DFT results

Ni3CoB2 [Fmm2] by PBE -> magnetic moment per atom 0.15 μ_B/atom
SnVS4 [P2/m], 2D sheet, 1-layer slab by r2SCAN -> magnetic moment per atom 0.17 μ_B/atom